DFT results

We ran r2SCAN on MgAgAs-type SnAuHo (remark: signs depend on the cell's orientation) and found that its e14 is 0.39 C/m2.
When CB electrons in Y-Mg-Al compound YMgAl (P-62m, No. 189) is calculated with HSE06 with spin–orbit coupling, the maximum power factor divided by relaxation time at 300 K is 2.8 ×10¹⁰ W/(m K² s), the maximum power factor divided by relaxation time at 600 K is 9.4 ×10¹⁰ W/(m K² s) and the maximum power factor divided by relaxation time at 900 K is 15 ×10¹⁰ W/(m K² s).
When holes in potassium lithium yttrium fluoride (P21/c, No. 14) is calculated with r2SCAN with spin–orbit coupling (remark: The holes are so heavy that they may hop rather than move in bands, which the calculation assumes), the thermopower at 900 K for a doping level of 1e+18 cm⁻³ is 865 μV/K, the thermopower at 900 K for a doping level of 1e+19 cm⁻³ is 667 μV/K, the thermopower at 900 K for a doping level of 1e+20 cm⁻³ is 468 μV/K and the thermopower at 900 K for a doping level of 1e+21 cm⁻³ is 270 μV/K.
We ran r2SCAN on the Li-Ce-Bi compound Li3CeBi2 (P-3m1, No. 164) (at 600 K) and found that its lattice thermal conductivity along the a axis within a single 100 nm grain is 1.6 W/mK, its lattice thermal conductivity along the b axis within a single 100 nm grain is 1.6 W/mK and its phonon thermal conductivity in the c direction inside one 100 nm grain is 1.1 W/mK.